Calculated properties

When CsCa(CO3)F (P-62m, No. 189) (T = 300 K) is calculated with r²SCAN, the Γ_4ph as a percentage of Γ_total for heat-carrying phonons is 9 and the percentage of lattice thermal conductivity from wave-like tunnelling is 18.
When Pu2SeF4 (R-3m, No. 166) is calculated with r²SCAN, the calculated band gap with SOC is 0.21 eV.
When Rb2CrF8 (C2/m, No. 12) is calculated with r²SCAN, the net magnetization is 0.0 Bohr magnetons per atom.
We ran r²SCAN + SOC on FeCo2 (I4/mmm, No. 139) and found that its orbital moment μ_L of Fe for spins parallel to the c axis is 0.052 μ_B and its Fe orbital magnetic moment (spin quantization axis along a) is 0.052 μ_B.
When n-type conduction in HfSiSe (P4/nmm, No. 129) is calculated with r²SCAN + SOC (remark: The undoped crystal's own electrons and holes change the coefficient by 10 μV/K or more up to 10²¹ per cm³ at 300 K, up to 10²¹ at 600 K and up to 10²¹ at 900 K, and the second set's often at heavier doping and lower temperature too. Those values hang on the overlap, and on giving electrons and holes the same relaxation time. r2SCAN can close a real gap. HSE06 gives these bands no gap), the maximum power factor divided by relaxation time at 900 K is 0.85 ×10¹⁰ W/(m K² s).
We ran r²SCAN+rVV10 with HSE06 band edges on substitutional Sb on the Sn site (Sb_Sn) in Sn(IO3)4 (P-1, No. 2) (chemical potentials set by the host's decomposition products) and found that its formation energy E_f of the defect with charge 0 for a Fermi level at the top of the valence band is 1.61 eV.
We ran HSE06 + SOC on Ca5P3F (P6_3/mcm, No. 193) and found that its electrical conductivity per relaxation time σ/τ of the undoped material at 900 K is 0.0021 ×10¹⁸ per Ω m s.
When ordered Mg0.5Zn1.5Rh (P2_1/m, No. 11) is calculated with r²SCAN, the ΔE_hull is 23 meV atom⁻¹.
We ran r²SCAN+rVV10 on RbHgGeSe3 (C2/m, No. 12) and found that its main component V_zz of the EFG tensor at Hg is -65.2 ×10²¹ V/m² and its Hg quadrupolar asymmetry parameter η_Q is 0.22.
We ran r²SCAN with HSE06 band edges on antisite Hf on the Al sublattice (Hf_Al) in Ca2Al2Hf2O9 (Pbcn, No. 60) (at the allowed chemical potentials that minimize its formation energy) and found that its formation energy E_f of the defect with charge +1 for a Fermi level at the top of the valence band is -3.14 eV, its formation energy E_f of the defect with charge 0 for a Fermi level at the top of the valence band is 2.57 eV, its formation energy E_f of the defect with charge -1 for a Fermi level at the top of the valence band is 8.41 eV, its formation energy E_f of the defect with charge -2 for a Fermi level at the top of the valence band is 14.40 eV and its formation energy E_f of the defect with charge -3 for a Fermi level at the top of the valence band is 20.91 eV.
When the 197Au Mössbauer spectrum of UAu2Sn (I4/mmm, No. 139) is calculated with r²SCAN, the QS(Au) is -0.14 mm/s, the main component V_zz of the EFG tensor at Au is -1.33 ×10²¹ V/m² and the Au quadrupolar asymmetry parameter η_Q is 0.09.
We ran DD-RSH-CAM on substitutional Ti on the Ta site (Ti_Ta) in SrLaMgTaO6 (Pc, No. 7) and found that its (1-/2-) level's depth below the conduction band minimum is 1.56 eV.
When SrNpTaO6 (P-31c, No. 163) is calculated with r²SCAN, the calculated band gap with SOC is 0.61 eV.
When MnP2O7 (P-1, No. 2) is calculated with r²SCAN+U, the rms displacement of Mn along the a axis at 298 K is 0.057 angstrom, the r.m.s. amplitude of vibration of manganese parallel to the b axis at 298 K is 0.061 angstrom, the rms displacement of Mn along c at 298 K is 0.060 angstrom, the rms displacement of P along the a axis at 298 K is 0.061 angstrom, the r.m.s. amplitude of vibration of phosphorus parallel to the b axis at 298 K is 0.065 angstrom and the rms displacement of P along c at 298 K is 0.065 angstrom.
We ran r²SCAN shifted to the HSE06 gap on Sr4Sn4O11 (Pm, No. 6) and found that its linear absorption coefficient (direct transitions, 589 nm) is 7.4 per μm.
We ran r²SCAN+rVV10 on KAuPuS3 (Cmcm) and found that its main component V_zz of the EFG tensor at Au is -25.9 ×10²¹ V/m² and its Au quadrupolar asymmetry parameter η_Q is 0.31.
We ran r²SCAN+rVV10 on amorphous S-Sb (19 at.% Sb, balance S) and found that its mean coordination number is 2.190 and its energy of formation is -0.051 eV atom⁻¹.
When SrCuSb (P6_3/mmc, No. 194) is calculated with GW (G₀W₀@HSE06), the calculated smallest valence-to-conduction band separation at the same k-point is 1.28 eV.
We ran HSE06 + SOC on CaCuScTe2Se (Cmcm, No. 63) and found that its intrinsic Seebeck coefficient along the a axis at 600 K is -2 μV/K.
When Fe2(HPO3)3 (P6_3/m, No. 176) (T = 300 K) is calculated with r²SCAN+U, the median MFP of heat-carrying phonons is 34 nm and the median relaxation time τ of the heat carriers is 11 ps.
We ran r²SCAN on La3Ir2Si3 (Cmcm, No. 63) and found that its main component V_zz of the EFG tensor at Ir is 19.3 ×10²¹ V/m², its Ir quadrupolar asymmetry parameter η_Q is 0.05, its magnitude of e²qQ/h at the Ir site is 380 MHz and its frequency of the uppermost Ir NQR line is 190 MHz.
We ran r²SCAN with HSE06 band edges on a Sn self-interstitial (Sn_i) in β-SnB4O7 (at the allowed chemical potentials that minimize its formation energy) (remark: further charges may be stable) and found that its formation energy E_f of the defect with charge +4 for a Fermi level at the top of the valence band is -1.73 eV and its formation energy E_f of the defect with charge +3 for a Fermi level at the top of the valence band is 0.32 eV.
When W2MoS6 (P3m1, No. 156) is calculated with HSE06 + SOC, the intrinsic Seebeck coefficient along the a axis at 600 K is -264 μV/K, the thermopower S (undoped, c direction, 600 K) is 876 μV/K and the thermopower S (undoped, c direction, 900 K) is 243 μV/K.
We ran r²SCAN + SOC on CuMnIrS4 (Imma, No. 74) and found that its Mn orbital magnetic moment (spin quantization axis along a) is -0.005 μ_B, its μ_orb of Mn (spins ∥ b) is -0.003 μ_B and its μ_orb of Ir (spins ∥ b) is 0.017 μ_B.
When MnCoRhGa (F-43m, No. 216) is calculated with r²SCAN + SOC, the Mn orbital moment for magnetization along [1 −1 1] is 0.020 μ_B, the Co orbital moment for magnetization along [1 −1 1] is 0.038 μ_B, the Mn orbital moment for magnetization along [110] is 0.021 μ_B and the Co orbital moment for magnetization along [110] is 0.039 μ_B.
When Fe2IrCu (Cmmm, No. 65) is calculated with r²SCAN, the main component V_zz of the EFG tensor at Ir is -10.1 ×10²¹ V/m², the Ir quadrupolar asymmetry parameter η_Q is 0.03, the magnitude of e²qQ/h at the Ir site is 200 MHz and the frequency of the uppermost Ir NQR line is 99.8 MHz.
When Co4PtAl5 (P4/mmm, No. 123) is calculated with r²SCAN + SOC, the MAE density is 0.058 MJ/m³ and the magnetic anisotropy energy (MAE) is 0.011 meV per magnetic atom.
We ran r²SCAN on Sr3TiIrO7 (I4mm, No. 107) and found that its Ir spin moment magnitude (with SOC) is 0.27 μ_B.
When YCu3Mn4O12 (Im-3) is measured, the Curie temperature is 400 K. When A-site-ordered perovskite YCu3Mn4O12 (Im-3, No. 204) is calculated with r²SCAN, the T_Curie is 307 K, the mean-field critical temperature is 349 K, the asymptotic Curie temperature is 349 K, the total magnon bandwidth W_mag is 90 meV, the spin wave stiffness D is 334 meV Å² and the A_ex is 7.0 pJ/m.
We ran r²SCAN + SOC on Y6FeGe2 (P-62m, No. 189) and found that its orbital moment μ_L of Fe for spins parallel to the c axis is 0.047 μ_B and its Fe orbital magnetic moment (spin quantization axis along a) is 0.053 μ_B.
We ran r²SCAN+U on La2MgFeO6 (C2/m, No. 12) and found that its electron effective density of states (Nc) at 300 K is 2.7e+21 cm^-3 and its effective density of states at the valence band edge at 300 K is 9.6e+20 cm^-3.
When substitutional Cl on the O site (Cl_O) in Bi4V2O11 (P-1, No. 2) (2i site at (0.02, 0.76, 0.49), under the growth conditions most favorable for the defect) is calculated with r²SCAN with HSE06 band edges (remark: further charges may be stable), the formation energy E_f of the defect with charge +1 for a Fermi level at the top of the valence band is -0.56 eV.